Simulation summary

transition-state theory on ωB97M-V//r2SCAN+rVV10 gives the reaction O-[C3H9Si]* + SiH(NMe2)3 → O-SiH(NMe2)2* + [C3H9Si]NMe2 (SiH(NMe2)3 = tris(dimethylamino)silane) at a full inhibitor layer of (dimethylamino)trimethylsilane (bound by SiMe3(NMe2) + H* → SiC3H9* + C2H7N; 2.8 per nm²), less one molecule per cell, on a-SiO$_2$ (4.1 OH/nm²) (1.45 nm² cell, gas at 10 Pa) (remark: not checked against measurements; one patch of a glass that a learned potential made; the slab has a lower form; with estimated vibrations) a log10(net TOF / s⁻¹) at 150 °C, without competing reactions of -21.3, a log10(net TOF / s⁻¹) at 250 °C, without competing reactions of -17.8 and a log10(net TOF / s⁻¹) at 350 °C, without competing reactions of -15.4.
transition-state theory on r2SCAN+rVV10 gives the reaction N-H* + Ru(cymene)(chd) → N-Ru(cymene)(chd·H)* (Ru(cymene)(chd) = (1,3-cyclohexadiene)(p-cymene)ruthenium) at a full inhibitor layer of acetic acid (bound by AcOH + NH2* → C2H3O2* + NH3; 4.3 per nm²), less one molecule per cell, on amorphous Si$_3$N$_4$ film surface with NH$_2$ and NH site densities of 4.3 and 4.3 nm⁻², respectively (1.16 nm² cell, gas at 10 Pa) (remark: not checked against measurements; a spectator ligand has slipped on or left its metal; an unconfirmed saddle; its edge-sharing tetrahedra may be unusually reactive; one patch of a glass that a learned potential made; the product can fall back, so it assumes a further step that takes 1 s; the slab has a lower form; with estimated vibrations) a log10(net TOF / s⁻¹) at 150 °C, without competing reactions of -18.0, a log10(net TOF / s⁻¹) at 250 °C, without competing reactions of -17.4 and a log10(net TOF / s⁻¹) at 350 °C, without competing reactions of -17.0.